First-principles data

We ran DFT-r2SCAN on the (110) surface of Fe2Ge in I4/mmm (10.8 Å film) and found that its electron work function is 4.52 eV. When a (100) slab of BiAu2Pd2 (film thickness ~14 Å, plane indexed on the ordered lattice) is calculated with DFT-r2SCAN, the electron work function is 4.80 eV. We ran DFT-HSE06 on the (010) face of RhHfAs in Pnma (7.8-Å-thick slab) and found that its electron work function is 4.35 eV. When a freestanding sheet of CoSe in R-3m (4L) is calculated with r2SCAN+rVV10, the electron work function is 4.51 eV. When the (100) face of Au6RhZr2 in C2/m (12.0-Å-thick slab) is calculated with r2SCAN+rVV10, the electron work function is 4.52 eV. We ran DFT-r2SCAN on the (100) face of ScBaSi in P4/nmm (11.9-Å-thick slab) and found that its electron work function is 2.84 eV. When the (001) face of MoTi2Ge6 in C222 (13.4-Å-thick slab) is calculated with rMS-RPBEl, the electron work function is 3.80 eV. We ran DFT-HSE06 on a (110) film of Mg2Sc3Ni2 (about 11 Å thick (on the ordered crystal's own axes), with Li for the outermost Mg) (remark: doubtful) and found that its electron work function is 3.35 eV.